Calculated properties

trigonal SbSeCl (P3m1) by PBE0 => calculated band gap 1.98 eV
rhombohedral ditin trioxide (R-3) by hybrid DFT (HSE06) => calculated band gap 3.27 eV
rhombohedral Sc2CO (R-3m) by optB86b-vdW => calculated band gap 0.48 eV
orthorhombic Hf2CoN (Cmcm), uniaxially strained by -2.4% along [010] by r2SCAN+rVV10 => volume 13.5 Å³ per atom
trigonal Na6OPo2 (P-3m1) by DFT-PBEsol => electron effective mass 0.11 electron masses
tetragonal Sc2Te (I4/mmm), +1.5% (001) biaxial strain by DFT-PBEsol => calculated band gap 0.00 eV
hexagonal CaPt3Al2 (P6/mmm) by hybrid DFT (HSE06) (remark: doubtful) => density of states within about 0.4 eV of the Fermi level 0.208 states/eV per atom
tetragonal AuPd2 (I4/mmm) by DFT (LDA) => volume 15.1 Å³ per atom
LiBa2NTe (P4/mmm) by DFT (r2SCAN) => density of states within about 0.2 eV of the Fermi level 0.153 states/eV per atom
CsRbCd2P2 (P-3m1) by PET-OMat-S (machine-learned potential) => elastic constant C44 11.35 GPa, Poisson's ratio (Hill average) 0.237, longitudinal speed of sound in a polycrystal 3.374 km/s, transverse speed of sound in a polycrystal 1.980 km/s, elastic Debye temperature 204.9 K
tetragonal Fr2WOCl5 (I4mm), +2% (001) biaxial strain by HSE12 => calculated band gap 0.00 eV
trigonal Ti2CrN (P-3m1) by PET-OMat-S (machine-learned potential) => elastic constant C11 -100.2 GPa, elastic constant C12 483.9 GPa, elastic constant C13 103.1 GPa, elastic constant C33 315.1 GPa, elastic constant C44 16.21 GPa, highest zone-centre vibration of the computed cell 550.0 cm⁻¹